Simulation summary

## wurtzite Al₀.₇₅Sc₀.₂₅N with substitutional Zn (2.08% of cations) and substitutional O (2.08% of anions), fully relaxed, single Al₃₅Sc₁₂ZnN₄₇O SQS
r²SCAN results
remark: not checked against measurements
unit-cell parameter a: 3.222 Å
unit-cell dimension along the c axis: 5.026 Å

## NiAs-type PtSb (P6₃/mmc, No. 194)
RPBE results
a-axis lattice constant: 4.254 Å
length of lattice vector c: 5.589 Å
experiment: a = 4.126, c = 5.481 Å (NiAs type, 298 K)

## zincblende GaN with 8.33% In cation substitution, fully relaxed, single Ga₄₄In₄N₄₈ SQS
DFT-LDA results
remark: not checked against measurements
unit-cell parameter a: 4.496 Å

## vacancy-compensated Si-doped rocksalt Al₀.₆₇Sc₀.₃₃N (Si on 12.5% and vacancies on 4.17% of all cation sites), fully relaxed, single Al₂₄Sc₁₆Si₆N₄₈ SQS
r²SCAN+rVV10 results
remark: not checked against measurements
unit-cell parameter a: 4.199 Å

## rutile TiO2 with 1 Dy for Ti and 1 interstitial H in 8 formula units, lowest arrangement found, stress-free, space group P1, the ideal rutile cell's axes a ≤ b
DFT-LDA results
remark: not checked against measurements
cell parameter a: 4.560 Å
lattice constant b: 4.713 Å
length of lattice vector c: 2.996 Å
volume per formula unit: 32.16 Å3
largest deviation of α, β or γ from 90°: 2.6 degrees

## YMgCu₄ (F4̄3m, No. 216)
GGA-PBEsol results
a-axis lattice constant: 7.1202 Å

## Pca2₁ Hf₀.₅Zr₀.₅O₂ with 6.25% Y on cation sites, compensated by vacancies on 1.56% of O sites, (111) film, -1% biaxial strain, one Hf₁₅Zr₁₅Y₂O₆₃ SQS
r²SCAN results
remark: not checked against measurements
unit-cell parameter a: 5.248 Å
b: 5.052 Å
unit-cell dimension along the c axis: 5.099 Å

## Al-doped anatase TiO₂ with 1 Al on the Ti sublattice and 1 H at interstitial sites per 8 f.u., most stable of the configurations tested, unstressed, P1 space group, axes in the ideal anatase setting with a ≤ b
r²SCAN+rVV10 results
remark: not checked against measurements
cell parameter a: 3.760 Å
lattice constant b: 3.768 Å
length of lattice vector c: 9.486 Å
volume per formula unit: 33.60 Å3
largest deviation of α, β or γ from 90°: 0.3 degrees

## perovskite (SrHfO₃)_8 cell with 1 O missing and Ca occupying 1 of the Hf positions, most favorable arrangement found, cell and ions relaxed, space group P1, referred to pseudo-cubic axes a ≤ b ≤ c
r²SCAN+rVV10 results
remark: not checked against measurements
cell parameter a: 4.079 Å
lattice constant b: 4.102 Å
length of lattice vector c: 4.103 Å
volume per formula unit: 68.66 Å3
average bond angle at the anions bridging octahedra: 156.4 degrees
largest deviation of α, β or γ from 90°: 0.3 degrees

## tetragonal germanium dioxide
r²SCAN results
a-axis lattice constant: 4.421 Å
length of lattice vector c: 2.888 Å
experiment: a = 4.395, c = 2.859 Å (rutile)

## rock salt AlN with Be on 12.5% of the cation sites and compensating vacancies on 4.17% of the N sites, stress-free, one quasi-random Al42Be6N46 cell
r²SCAN+rVV10 results
remark: not checked against measurements
unit-cell parameter a: 4.024 Å

## wurtzite Al0.67Sc0.33N with Ca on 4.17% of the cation sites and O on 4.17% of the anion sites, stress-free, one quasi-random Al30Sc16Ca2N46O2 cell
GGA-PBEsol results
remark: not checked against measurements
unit-cell parameter a: 3.311 Å
unit-cell dimension along the c axis: 4.920 Å

## TiO₂ in the anatase structure with Ti-site substitution of 4 Hf per 8 f.u., P21, one SQS, σij = 0, ideal anatase frame with a ≤ b
r²SCAN+rVV10 results
remark: not checked against measurements
cell parameter a: 3.883 Å
lattice constant b: 3.883 Å
length of lattice vector c: 10.043 Å
volume per formula unit: 37.85 Å3
largest deviation of α, β or γ from 90°: 0.2 degrees

## zinc blende GaN with compensating vacancies on 4.17% of the cation sites and compensating vacancies on 4.17% of the N sites, stress-free, Ga46N46 cell
r²SCAN results
unit-cell parameter a: 4.513 Å

## TaNiTe2 (Pmna), axes c < b < a
r²SCAN results
remark: without dispersion, so weakly bound layers or chains may lie too far apart
a-axis lattice constant: 7.919 Å
lattice constant b: 7.642 Å
length of lattice vector c: 6.282 Å

## Pca2₁ Hf₀.₅Zr₀.₅O₂ with 6.25% Sc on cation sites, compensated by vacancies on 1.56% of O sites, (001) film, +3% biaxial strain, one Hf₁₅Zr₁₅Sc₂O₆₃ SQS
r²SCAN+rVV10 results
remark: not checked against measurements
unit-cell parameter a: 5.398 Å
b: 5.191 Å
unit-cell dimension along the c axis: 4.992 Å

## planar-constrained hexagonal h-Al₀.₆₇Sc₀.₃₃N with 2.08% of the cations replaced by Mg and 2.08% by Hf, fully relaxed, single Al₃₀Sc₁₆HfMgN₄₈ SQS
GGA-PBEsol results
remark: not checked against measurements
unit-cell parameter a: 3.448 Å
unit-cell dimension along the c axis: 4.289 Å

## a random fcc Cu0.917Mg0.083 alloy
r²SCAN results
a-axis lattice parameter: 3.625 Å
mean nearest-neighbour Cu-Cu distance: 2.554 Å
mean first-neighbor Cu-Mg distance: 2.613 Å
mean nearest-neighbour Mg-Mg distance: 2.770 Å

## NaCl-type AlN with 8.33% Mg and 8.33% Zr substitution on the cation sublattice, fully relaxed, single Al₄₀Mg₄Zr₄N₄₈ SQS
r²SCAN+rVV10 results
remark: not checked against measurements
unit-cell parameter a: 4.124 Å

## Pca2₁ Hf₀.₅Zr₀.₅O₂ with 9.38% Ni on cation sites, compensated by vacancies on 4.69% of O sites, fully relaxed, single Zr₁₅Hf₁₄Ni₃O₆₁ SQS
r²SCAN results
remark: not checked against measurements
unit-cell parameter a: 5.228 Å
b: 5.047 Å
unit-cell dimension along the c axis: 5.079 Å

## zincblende GaN with 33.3% Y cation substitution, fully relaxed, single Ga₃₂Y₁₆N₄₈ SQS
r²SCAN results
remark: not checked against measurements
unit-cell parameter a: 4.748 Å

## Mg/Ge co-substituted wurtzite GaN with cation-site fractions of 25% Mg and 25% Ge, fully relaxed, single Ga₂₄Mg₁₂Ge₁₂N₄₈ SQS
HSE results
remark: not checked against measurements
unit-cell parameter a: 3.214 Å
unit-cell dimension along the c axis: 5.181 Å

## h-BN-like AlN constrained to flat layers with 25% cation-site Sc forming continuous columns along [0001], supercell of Al₃₆Sc₁₂N₄₈, σij = 0 for all components
r²SCAN+rVV10 results
unit-cell parameter a: 3.384 Å
unit-cell dimension along the c axis: 4.283 Å

## rutile TiO₂ with 1 Ti replaced by Ba and 2 interstitial hydrogen in a supercell of 16 formula units, most stable ordering identified (P1), optimized at zero stress, undistorted rutile axes labeled so that a ≤ b
GGA-PBEsol results
remark: not checked against measurements; the rutile cell is partly reconstructed; the rutile cell can't hold a distortion that may lower it
cell parameter a: 4.646 Å
lattice constant b: 4.783 Å
length of lattice vector c: 3.014 Å
volume per formula unit: 33.41 Å3
largest deviation of α, β or γ from 90°: 3.7 degrees